r2SCAN predicts that a Zn atom (bonded to 4 O; 2.84 Å from the defect) at interstitial H (charge -1; as a hydroxyl; nearest metals In at 2.5 Å, In at 2.5 Å, In at 2.8 Å, Zn at 2.8 Å and In at 3.0 Å) in InGaZnO₄ (amorphous, quench rate = 270 K/ps) (remark: such values missed their lab check; a learned potential made the glass; metals trap two of the electrons, and in HSE06 such forms are almost never as stable as charge +1) has an electric quadrupole interaction constant C_Q(⁶⁷Zn) of 25.6 MHz and a quadrupole asymmetry parameter η of 0.67.